[DFT-r2SCAN] amorphous In-Ga-O with In:Ga = 1:1, O atom (bonded to 1 In and 3 Ga; 3.84 Å from the defect) at an O vacancy (charge +2; the missing O was bonded to 4 In; nearest metals In at 2.1 Å, In at 2.2 Å, In at 2.2 Å, In at 2.2 Å and Ga at 3.4 Å) (remark: not checked against measurements; a learned potential made the glass; without the cell's charged background, about 0.2 eV higher per unit of positive charge; with the core hole its sign may differ): initial-state O 1s core-level shift (CLS) from the mean O binding energy in the defect-free film = 0.19 eV, initial-state oxygen 1s core-electron binding energy minus that of the same atom without the defect = -0.13 eV